Simulation summary

GeMoO5 (space group Pmn21), +1.5% uniaxial strain along [010] / PET-OMat-S (machine-learned potential) / strain energy per atom 2.771 meV atom⁻¹ / axial stress under uniaxial loading (tensile positive) 4.726 GPa
hexagonal close-packed lanthanum, -2.4% uniaxial strain along [11-20] / PET-MAD-S 1.6 (machine-learned potential) (remark: doubtful: it relaxed to a cell whose proportions differ from the given one's by over 8%) / strain energy per atom 2.418 meV atom⁻¹ / axial stress under uniaxial loading (tensile positive) -0.893 GPa
sphalerite-type cadmium telluride, +2.4% biaxial strain in the (001) plane / SCAN / strain energy per atom 4.736 meV atom⁻¹ / average in-plane normal stress (+ tensile, − compressive) 0.912 GPa
Si2GeN4 (space group P2_1/m), +2% uniaxial strain along [010] / PET-OMAD-S+D3(BJ) (machine-learned potential) / strain energy per atom 5.716 meV atom⁻¹ / axial stress under uniaxial loading (tensile positive) 8.278 GPa
Ni4Co4Si3Ge (space group Pm), +2% uniaxial strain along [010], other dimensions held / GFN1-xTB (tight binding) / strain energy per atom 3.153 meV atom⁻¹ / axial stress under uniaxial loading (tensile positive) 3.324 GPa
TiZr2Hf2N5 (space group R-3m), -0.5% biaxial strain in the (0001) plane / SevenNet-l3i5 (machine-learned potential) / strain energy per atom 0.749 meV atom⁻¹ / average in-plane normal stress (+ tensile, − compressive) -2.089 GPa
Ga5InP6 (space group P3m1), +5.4% shear strain between [1-100] and [11-20] / PET-OMat-S (machine-learned potential) / strain energy per atom 8.533 meV atom⁻¹ / shear stress 2.365 GPa
rock-salt lead sulphide, +4.5% uniaxial strain along [110], other dimensions held / PET-OMAD-S (machine-learned potential) / strain energy per atom 13.16 meV atom⁻¹ / axial stress under uniaxial loading (tensile positive) 3.505 GPa
AlGaIn2O6 (space group P-6m2), +3.6% biaxial strain in the (0001) plane, other dimensions held / MACE-MPA-0 (machine-learned potential) / strain energy per atom 33.66 meV atom⁻¹ / average in-plane normal stress (+ tensile, − compressive) 11.93 GPa
marcasite FeS2 (space group Pnnm), -0.8% uniaxial strain along [001] / PET-OMat-S (machine-learned potential) / strain energy per atom 0.769 meV atom⁻¹ / axial stress under uniaxial loading (tensile positive) -2.152 GPa
Al2Se2ClBr (space group Pmm2), -1.2% biaxial strain in the (001) plane / PBEsol+D3(BJ) / strain energy per atom 3.106 meV atom⁻¹ / average in-plane normal stress (+ tensile, − compressive) -1.793 GPa
Ta2SrLi2O7 (space group I4/mmm), +1.2% biaxial strain in the (001) plane / SevenNet-l3i5 (machine-learned potential) / strain energy per atom 3.676 meV atom⁻¹ / average in-plane normal stress (+ tensile, − compressive) 3.958 GPa
NiPdGe2 (space group P2_1/m), +3% biaxial strain in the (001) plane, other dimensions held / PET-OMAD-S (machine-learned potential) / strain energy per atom 24.10 meV atom⁻¹ / average in-plane normal stress (+ tensile, − compressive) 8.249 GPa
TaTiSi4 (space group P2_1/m), +1% biaxial strain in the (001) plane / PET-OMAD-S (machine-learned potential) / strain energy per atom 1.947 meV atom⁻¹ / average in-plane normal stress (+ tensile, − compressive) 2.180 GPa
HfNbN2 (space group Cm), +2% biaxial strain in the (001) plane, other dimensions held / PET-MAD-S 1.6 (machine-learned potential) / strain energy per atom 15.58 meV atom⁻¹ / average in-plane normal stress (+ tensile, − compressive) 10.45 GPa
Ru3Co (space group Imm2), +1.5% uniaxial strain along [010] / PET-OMat-S (machine-learned potential) / strain energy per atom 3.815 meV atom⁻¹ / axial stress under uniaxial loading (tensile positive) 6.324 GPa